Simulation summary

Formula	Space group	Case	Functional	Remark	Result
Mo	Im-3m	interstitial O, most stable site, O next to 6 Mo	DFT (r2SCAN)	-	minimum O-Mo distance 1.95 Å; separation of the oxygen atom from the closest ideal O-neighboring molybdenum lattice site 1.58 Å
clean (010) face of orthorhombic NiSi (Pnma, shortest axis b)	-	Cl atom (in Cl4Si2; bonded to Si, and to Si of the surface) of reacted Si2Cl6 (split into Cl4Si2 (on Ni and Si) and 2 × Cl (on Si)), surface coverage 0.89 nm⁻²	r2SCAN ΔSCF on r2SCAN+rVV10 geometries	not checked against measurements; the thin slab distorts; the surface is metastable, as it has a lower form; other products may be lower	Cl 2p3/2 core-level shift (CLS) from Cl bound to Si in gas-phase Si2Cl6 after conversion to the vacuum scale by adding the adsorbate-free surface's work function -2.22 eV; Cl 2p3/2 initial-state shift vs. Si-bound Cl in Si2Cl6(g), adsorbate-free surface work function added 0.53 eV; final-state effect on the Cl 2p3/2 core-electron binding energy shift from Cl bonded to Si in gaseous Si2Cl6, with energy scales aligned by adding the adsorbate-free surface's work function -2.75 eV
methylated amorphous SiO2 (a model of SiOCH), with 2.8 Si-CH3 and 1.4 OH per nm², carrying the product of O-H* + MoO2Br2 → O-MoO2Br* + HBr	-	reaction MoO2Br* + H2 → MoHO2* + HBr, 1.45 nm² cell	HSE06-D3(BJ)//r2SCAN+rVV10	not checked against measurements; one patch of a glass that a learned potential made; the slab may have a lower form	E_TS − E_IS, with the adsorbed state as initial state (IS) 1.50 eV; E_TS relative to the separated reactants 1.42 eV; ΔE_rxn (separated reactants → adsorbed products) 1.05 eV; reaction energy from the separated reactants to the separated products 1.47 eV; desorption energy of the gaseous by-product 0.42 eV
N substituting for O in a stack of amorphous HfO2 sandwiched between W(110) electrodes, with 6.2 nm⁻² of excess O	-	4-fold Hf-coordinated site in a-HfO2, 9.4 Å from the electrode's outermost plane at interface 1, 8.8×10¹³ cm⁻²	LAK	one site in one model	defect charge state in electronic equilibrium with the electrode -1 e; change in the electrode's Bader electron count caused by the defect -0.40; Q_Bader(N) -1.81 e
LiPt7	Fm-3m	-	LAK	not checked against measurements	Fermi surface area (both spin channels included) 55.9 Å⁻²; ⟨v_F⟩ 5.43 ×10⁵ m/s; density of states at the Fermi level 1.16 states/(eV atom)
a-InGaZnO4 model prepared by cooling at 270 K/ps	-	Zn atom (bonded to 4 O; 2.90 Å from the defect) at interstitial H (charge -1; as a hydroxyl; nearest metals Ga at 2.5 Å, Ga at 2.6 Å, Zn at 2.6 Å, Ga at 2.8 Å and Zn at 2.9 Å)	DFT (r2SCAN)	not checked against measurements; a learned potential made the glass; it may ionize in a larger cell; metals trap two of the electrons, and in HSE06 such forms are almost never as stable as charge +1; without the cell's charged background, about 0.2 eV higher per unit of positive charge; with the core hole its sign may differ	initial-state Zn 1s binding energy relative to the average for zinc in the defect-free film 0.11 eV; ΔE_B(Zn 1s, initial state) with respect to the same site in the defect-free cell 0.18 eV
aq. Br2 oxidation of Ga(OH)2(H2O)-AsH2 (Ga-As bond, GaAs cluster model)	-	3 additional explicit water molecules, 1 M etchant, stepwise oxidation	r2SCAN-D4/SMD//B3LYP-D4	this method missed its lab check; no saddle was found, so a constrained structure stands in for it; includes the metal's uptake of water; the metal may hold too few waters	Gibbs energy of the first transition state relative to the separated reactants (As-Br forms and Br-Br breaks, 25 °C) 3.4 kJ/mol
amorphous Ga-Zn oxide (Ga:Zn = 1:2)	-	O atom (bonded to 2 Ga and 1 Zn; 3.40 Å from the defect) at an O vacancy (charge 0; the missing O was bonded to 1 Ga and 2 Zn; nearest metals Ga at 1.5 Å, Zn at 1.6 Å, Zn at 2.0 Å, Ga at 3.1 Å and Zn at 3.6 Å)	HSE06 on r2SCAN geometries	such values missed their lab check; a learned potential made the glass; the sign means little, as η is near 1	electric quadrupole coupling constant C_Q of the O-17 nucleus 3.59 MHz
W(100) with one top-layer W atom replaced by Si	-	-	BEEF-vdW on rescaled rev-vdW-DF2 geometries	the same calculation in rev-vdW-DF2 missed its lab check on pure metals	substitution energy of Si for W relative to bulk Si and bulk W -1.54 eV; segregation energy relative to the equivalent site 4.6 Å below the surface (negative if this site is favored) -2.45 eV
hydrogen-covered Si0.25Ge0.75 (001) surface with 2×1 periodicity, apart from the reaction site	-	reaction Cl* + H* → HCl(g) (recombinative desorption) at the two atoms of one dimer (Si-Cl and Si-H), periodic surface cell, 2.51 nm²	rev-vdW-DF2//r2SCAN+rVV10	r2SCAN+rVV10 missed its lab check on barriers; one random arrangement of the alloy	ΔE‡ 2.44 eV; E_a,rev (from adsorbed products) 0.00 eV; E_a,overall incl. desorption (largest energy increase from any state to a later one) 2.70 eV
isolated Hg⁰–Bi⁰ atom pair	-	lowest-energy state found, with respect to the isolated atoms	scalar-relativistic MP2	not checked against measurements; lacks spin-orbit coupling, which matters here	pair interaction energy at an interatomic distance of 2 Å 5.859 eV; pair interaction energy at an interatomic distance of 2.2 Å 2.490 eV; pair interaction energy at an interatomic distance of 2.4 Å 1.207 eV; pair interaction energy at an interatomic distance of 2.6 Å 0.569 eV; pair interaction energy at an interatomic distance of 2.8 Å 0.226 eV; pair interaction energy at an interatomic distance of 3 Å 0.068 eV
4H-SiC	P6_3mc, no. 186	Er substitutional on C, 4H, C(k) site, q = +2, 1 unpaired electron, off-center Er, phonon-carrier scattering neglected, directionally averaged	PBEsol (partly with r2SCAN force constants) + T-matrix and Boltzmann transport	the same calculation in r2SCAN missed its lab check on dopants that give free carriers; the defect's scattering is probably a little low; leaves out scattering by the defect's spin or reorientation; rough, as it's largely extrapolated to long waves; from a small supercell, whose images affect the defect strongly	lattice thermal conductivity at 300 K for a defect concentration of 1 × 10²¹ cm⁻³ 21.9 W/mK